r2SCAN+rVV10 predicts that La-doped polar orthorhombic HfO2 (Pca2₁) with La on 6.25% of cation sites and charge-compensating vacancies on 1.56% of O sites ((001)-oriented film at -2% biaxial strain, single Hf30La2O63 special quasirandom structure, lowest unconstrained polarization-switching path found for 32 formula units) (remark: not checked against measurements) has a switching barrier of 31.2 meV per formula unit.
r²SCAN gives Sc,P-codoped polar orthorhombic Hf0.5Zr0.5O2 (Pca2₁) with 3.12% Sc and 3.12% P on the cation sites (mechanically free, single SQS configuration Hf15Zr15ScPO64, uniform polarization flip, spacer layers turn polar and polar layers turn into spacers) (remark: not checked against measurements; the band's highest image may be no saddle) a switching barrier of 64.9 meV per formula unit.
r²SCAN predicts that wurtzite-structure AlN containing 4.17 at.% boron and 4.17 at.% lanthanum relative to total cations (zero stress, single Al44B2La2N48 SQS, homogeneous polarization switching via the nonpolar h-BN-like phase) (remark: not checked against measurements) has a switching barrier of 306.6 meV per formula unit, an energy of the reversed state relative to the start, with the dopants left in place of -10.8 meV per formula unit and a spontaneous polarization (half the charge switched along c) of 133.8 μC/cm².
HSE06 on r2SCAN+rVV10 geometries gives Mg-doped polar orthorhombic Hf0.5Zr0.5O2 (Pca2₁) with Mg on 6.25% of cation sites and charge-compensating vacancies on 3.12% of O sites ((111)-oriented film at 0% biaxial strain, single Hf15Zr15Mg2O62 special quasirandom structure, lowest unconstrained polarization-switching path found for 32 formula units) (remark: not checked against measurements) a switching barrier of 24.1 meV per formula unit.
r²SCAN predicts that wurtzite ZnO with S on 8.33% of the anion sites (stress-free, Zn48O44S4 cell, uniform polarization reversal through the layered hexagonal structure) (remark: not checked against measurements) has a switching barrier of 159.9 meV per formula unit, an energy of the reversed state relative to the start, with the dopants left in place of 0.0 meV per formula unit and a spontaneous polarization (half the charge switched along c) of 82.7 μC/cm².
r2SCAN+rVV10 predicts that Ce-doped polar orthorhombic Hf0.5Zr0.5O2 (Pca2₁) with Ce on 12.5% of cation sites ((001)-oriented film at 0% biaxial strain, single Hf14Zr14Ce4O64 special quasirandom structure, lowest unconstrained polarization-switching path found for 32 formula units) (remark: not checked against measurements) has a switching barrier of 38.4 meV per formula unit.
HSE06 on r2SCAN+rVV10 geometries predicts that polar orthorhombic (Pca21) HfO2 with Sn on 6.25% of the cation sites ((111) film at +2% biaxial strain, one quasi-random Hf30Sn2O64 cell, uniform polarization reversal through the tetragonal structure) (remark: not checked against measurements; the tetragonal structure is distorted) has a switching barrier of 67.2 meV per formula unit.
r2SCAN+rVV10 gives wurtzite AlN with Y on 8.33% of the cation sites ((0001) film at -1% biaxial strain, one quasi-random Al44Y4N48 cell, uniform polarization reversal through the layered hexagonal structure) (remark: not checked against measurements) a switching barrier of 484.7 meV per formula unit and an energy of the reversed state relative to the start, with the dopants left in place of 0.7 meV per formula unit.
r²SCAN predicts that ZrO2 in the polar orthorhombic Pca2_1 phase (0% biaxially strained (011) film, homogeneous polarization reversal, O ions traversing the metal planes, Pbcm path) (remark: not checked against measurements) has a switching barrier of 144.7 meV per formula unit and a spontaneous polarization (half the charge switched along c) of 67.8 μC/cm².
HSE06 on r2SCAN+rVV10 geometries predicts that Er-doped polar orthorhombic ZrO2 (Pca2₁) with Er on 6.25% of cation sites and charge-compensating vacancies on 1.56% of O sites (-2% biaxially strained (001) film, disorder represented by a single Zr30Er2O63 SQS, concerted polarization flip, polar and spacer layers exchanging roles) (remark: not checked against measurements) has a switching barrier of 34.9 meV per formula unit.
LDA predicts that polar orthorhombic (Pca21) HfO2 with Ca on 3.12% of the cation sites and Mo on 3.12% of the cation sites (stress-free, one quasi-random Hf30CaMoO64 cell, uniform polarization reversal with oxygen crossing the cation planes, through Pbcm) (remark: not checked against measurements) has a switching barrier of 155.3 meV per formula unit, an energy of the reversed state relative to the start, with the dopants left in place of 0.6 meV per formula unit and a spontaneous polarization (half the charge switched along c) of 67.5 μC/cm².
LDA gives polar orthorhombic (Pca21) Hf0.5Zr0.5O2 with Er on 6.25% of the cation sites and compensating vacancies on 1.56% of the O sites ((111) film at -2% biaxial strain, one quasi-random Hf15Zr15Er2O63 cell, uniform polarization reversal through the tetragonal structure) (remark: not checked against measurements) a switching barrier of 37.7 meV per formula unit, an energy of the reversed state relative to the start, with the dopants left in place of 15.8 meV per formula unit and a spontaneous polarization (half the charge switched along c) of 54.2 μC/cm².
LDA predicts that wurtzite-structure Al0.75Sc0.25N containing 2.08 at.% magnesium and 2.08 at.% hafnium relative to total cations (σ = 0, Al34Sc12HfMgN48 SQS (one configuration), lowest path found for P reversal of 48 f.u., no constraint on the path) (remark: not checked against measurements) has a switching barrier of 68.2 meV per formula unit.
GGA-PBEsol predicts that Sc-doped polar orthorhombic HfO2 (Pca2₁) with Sc on 12.5% of cation sites and charge-compensating vacancies on 3.12% of O sites ((001) thin film, in-plane biaxial strain 0%, one Hf28Sc4O62 quasirandom supercell, homogeneous ferroelectric switching along the Pbcm path in which O²⁻ penetrates the cation planes) (remark: not checked against measurements) has a switching barrier of 154.8 meV per formula unit, an energy of the reversed state relative to the start, with the dopants left in place of 6.9 meV per formula unit and a spontaneous polarization (half the charge switched along c) of 69.8 μC/cm².
HSE06 on r2SCAN+rVV10 geometries gives wurtzite-structure AlN containing 8.33 at.% zinc and 8.33 at.% titanium relative to total cations ((0001) film, +3% biaxial strain, Al40Zn4Ti4N48 SQS cell, homogeneous polarization switching via the h-BN-like structure) (remark: not checked against measurements) a switching barrier of 162.5 meV per formula unit.
LDA predicts that Ga,P-codoped polar orthorhombic Hf0.5Zr0.5O2 (Pca2₁) with 3.12% Ga and 3.12% P on the cation sites (σ = 0, Hf15Zr15GaPO64 SQS (one configuration), lowest path found for P reversal of 32 f.u., no constraint on the path) (remark: not checked against measurements) has a switching barrier of 13.5 meV per formula unit.
LDA predicts that polar orthorhombic (Pca21) ZrO2 with Sc on 6.25% of the cation sites and V on 6.25% of the cation sites (stress-free, one quasi-random Zr28Sc2V2O64 cell, uniform polarization reversal with oxygen crossing the cation planes, through Pbcm) (remark: not checked against measurements) has a switching barrier of 97.6 meV per formula unit, an energy of the reversed state relative to the start, with the dopants left in place of 3.8 meV per formula unit and a spontaneous polarization (half the charge switched along c) of 76.5 μC/cm².
r²SCAN predicts that polar orthorhombic (Pca21) HfO2 with Y on 12.5% of the cation sites, Ti on 6.25% of the cation sites and compensating vacancies on 3.12% of the O sites (stress-free, one quasi-random Hf26Y4Ti2O62 cell, lowest unconstrained path found for polarization reversal in 32 formula units) (remark: not checked against measurements; the polar phase is strongly distorted) has a switching barrier of 49.0 meV per formula unit.
GGA-PBEsol gives wurtzite-structure AlN containing 8.33 at.% lithium and 8.33 at.% tantalum relative to total cations (zero stress, single Al40Li4Ta4N48 SQS, homogeneous polarization switching via the nonpolar h-BN-like phase) (remark: not checked against measurements) a switching barrier of 55.3 meV per formula unit, an energy of the reversed state relative to the start, with the dopants left in place of -7.2 meV per formula unit and a spontaneous polarization (half the charge switched along c) of 117.5 μC/cm².
r²SCAN predicts that wurtzite GaN with In on 16.7% of the cation sites ((0001) film at -1% biaxial strain, one quasi-random Ga40In8N48 cell, lowest unconstrained path found for polarization reversal in 48 formula units) (remark: not checked against measurements) has a switching barrier of 116.7 meV per formula unit.
HSE06 on r2SCAN+rVV10 geometries gives wurtzite-structure AlN containing 8.33 at.% lithium and 8.33 at.% vanadium relative to total cations (zero stress, single Al40Li4V4N48 SQS, homogeneous polarization switching via the nonpolar h-BN-like phase) (remark: not checked against measurements; a structure wasn't relaxed in its final electronic state; a structure has almost no gap, so the k-mesh may be too coarse) a switching barrier of 86.9 meV per formula unit.
HSE06 on r2SCAN+rVV10 geometries predicts that Y,W-codoped polar orthorhombic ZrO2 (Pca2₁) with 12.5% Y and 6.25% W on the cation sites (mechanically free, single SQS configuration Zr26Y4W2O64, uniform polarization flip, spacer layers turn polar and polar layers turn into spacers) (remark: not checked against measurements) has a switching barrier of 15.3 meV per formula unit.
GGA-PBEsol predicts that Y,Nb-codoped polar orthorhombic HfO2 (Pca2₁) with 6.25% Y and 6.25% Nb on the cation sites ((001)-oriented film at 0% epitaxial strain, biaxial, one Hf28Y2Nb2O64 special quasirandom structure, uniform switching through the t-phase) (remark: not checked against measurements) has a switching barrier of 63.5 meV per formula unit, an energy of the reversed state relative to the start, with the dopants left in place of -3.1 meV per formula unit and a spontaneous polarization (half the charge switched along c) of 53.9 μC/cm².
HSE06 on r2SCAN+rVV10 geometries gives polar orthorhombic (Pca21) Hf0.25Zr0.75O2 with Ti on 3.12% of the cation sites (stress-free, one quasi-random Zr24Hf7TiO64 cell, lowest unconstrained path found for polarization reversal in 32 formula units) (remark: not checked against measurements; its saddle is one of uniform reversal) a switching barrier of 41.1 meV per formula unit.
LDA predicts that Sn-doped polar orthorhombic ZrO2 (Pca2₁) with Sn on 6.25% of cation sites ((001) thin film, in-plane biaxial strain +2%, one Zr30Sn2O64 quasirandom supercell, homogeneous ferroelectric switching along the Pbcm path in which O²⁻ penetrates the cation planes) (remark: not checked against measurements) has a switching barrier of 130.5 meV per formula unit, an energy of the reversed state relative to the start, with the dopants left in place of 0.3 meV per formula unit and a spontaneous polarization (half the charge switched along c) of 70.8 μC/cm².
r²SCAN predicts that w-AlN:(Ti,C) with Ti substituting 8.33% of cations and C substituting 8.33% of anions (σ = 0, Al44Ti4C4N44 SQS (one configuration), lowest path found for P reversal of 48 f.u., no constraint on the path) (remark: not checked against measurements) has a switching barrier of 80.9 meV per formula unit.
GGA-PBEsol predicts that wurtzite-structure AlN containing 16.7 at.% zinc and 16.7 at.% zirconium relative to total cations ((0001) film, -3% biaxial strain, Al32Zn8Zr8N48 SQS cell, homogeneous polarization switching via the h-BN-like structure) (remark: not checked against measurements) has a switching barrier of 473.2 meV per formula unit, an energy of the reversed state relative to the start, with the dopants left in place of -7.1 meV per formula unit and a spontaneous polarization (half the charge switched along c) of 135.4 μC/cm².
HSE06 on r2SCAN+rVV10 geometries predicts that Al,W-codoped polar orthorhombic Hf0.5Zr0.5O2 (Pca2₁) with 12.5% Al and 6.25% W on the cation sites (unstressed, one Hf13Zr13Al4W2O64 SQS, uniform polarization inversion, SA-type oxygen displacement across the cation planes, Pbcm structure on the path) (remark: not checked against measurements) has a switching barrier of 193.7 meV per formula unit.
LDA gives Nb/N co-substituted polar orthorhombic ZrO2, Nb at 6.25% of the cation sublattice and N at 3.12% of the anion sublattice (σ = 0, Zr30Nb2O62N2 SQS (one configuration), lowest path found for P reversal of 32 f.u., no constraint on the path) (remark: not checked against measurements; its saddle is one of uniform reversal) a switching barrier of 33.8 meV per formula unit.
GGA-PBEsol gives wurtzite-type ZnO containing Al at 12.5% of cation sites and charge-balancing cation vacancies at 6.25% of cation sites (zero stress, single Zn39Al6O48 SQS, homogeneous polarization switching via the nonpolar h-BN-like phase) (remark: not checked against measurements) a switching barrier of 68.0 meV per formula unit and an energy of the reversed state relative to the start, with the dopants left in place of -3.7 meV per formula unit.
r2SCAN+rVV10 gives Al,W-codoped polar orthorhombic Hf0.5Zr0.5O2 (Pca2₁) with 6.25% Al and 3.12% W on the cation sites (unstressed, one Zr15Hf14Al2WO64 SQS, uniform polarization inversion, SA-type oxygen displacement across the cation planes, Pbcm structure on the path) (remark: not checked against measurements) a switching barrier of 152.2 meV per formula unit, an energy of the reversed state relative to the start, with the dopants left in place of 8.7 meV per formula unit and a spontaneous polarization (half the charge switched along c) of 77.6 μC/cm².
GGA-PBEsol predicts that ZrO2 in the polar orthorhombic Pca2_1 structure with La replacing 6.25% and Sc replacing 6.25% of the cations, charge-balanced by vacancies on 3.12% of the O sites (mechanically free, single SQS configuration Zr28La2Sc2O62, uniform polarization flip, spacer layers turn polar and polar layers turn into spacers) (remark: not checked against measurements; a more distorted form of the stress-free polar phase is lower; includes an atom's hop to another site) has a switching barrier of 20.3 meV per formula unit, an energy of the reversed state relative to the start, with the dopants left in place of -0.8 meV per formula unit and a spontaneous polarization (half the charge switched along c) of 43.3 μC/cm².